Calculated properties

Formula & System & Functional & Shortest copper-copper bond from adsorbate to surface [Å] & Shortest N–Cu bond length between adsorbate and surface [Å] & Shortest O–Cu bond length between adsorbate and surface [Å] & Longest C-C bond length in the adsorbate [Å] & Adsorbate Cu–N bond length [Å] & Longest intra-adsorbate C-N bond length [Å] \\
\hline
CuO(iPr-amd) adsorbed on Cu(111) & iPr-amd: N,N'-diisopropylacetamidinate & rev-vdW-DF2 & 2.45 & 2.03 & 1.97 & 1.54 & 1.86 & 1.48 \\